Simulation summary

Formula  Space group  Method  Mean Bader basin volume (Fe) [Å³]  Mean Bader basin volume (Co) [Å³]
Co5Fe11  P4/mmm  r²SCAN  11.2  11.9